First-principles data

DFT-LDA predicts that Ti6TeSe3 [Amm2, orthorhombic] (remark: doubtful: it includes the strain energy of another functional's geometry) has a mixing enthalpy with respect to I4/mmm Ti3Te2 and I4/mmm Ti3Se2 of 5.976 meV atom⁻¹.